Computed values

rev-vdW-DF2 gives a (100) slab of BaCu2As2 in I4/mmm (film thickness 10.5 Å) (remark: doubtful: it includes the strain energy of another functional's geometry) an E_surf of 0.90 J/m2.
PBE predicts that the (11-20) surface of 2H-CuGaO2 in P63/mmc (4.5 Å film) has an E_surf of 0.93 J/m2.
SevenNet-0+D3(BJ) (machine-learned potential) predicts that a (100) slab of Sr2HfSnO6 in I4/m (film thickness 5.8 Å) has an E_surf of 1.25 J/m2.
PET-OMAD-S (machine-learned potential) predicts that a (001) slab of KSbS2 in C2/c (film thickness 14.6 Å) has an E_surf of 0.19 J/m2.